{"compound": "first intermediate in the aqueous cleavage of the Si-N bond of Si(NH2)2F-NHSiH3 (a cluster model of silicon nitride) by F⁻", "system": "6 further explicit waters, etchant at 1 mol/L, associative path; at this point: adduct", "method": "ωB97M-V/SMD//B3LYP-D4", "Wiberg bond index (WBI) for the Si-N bond to the departing group": 0.71, "partial charge on the central Si from IAO population analysis [e]": 1.79, "intrinsic atomic orbital (IAO) charge of the departing nitrogen [e]": -1.17, "Wiberg index of the Si–O bond just formed": 0.40}